{"formula": "PbFCl-type cerium(III) oxychloride", "sg": "P4/nmm", "case": "neutral Li interstitial, cell size N_atoms = 24", "xc": "HSE", "total spin magnetic moment of the cell [μB]": 8.702, "maximum local spin moment [μB]": 1.027}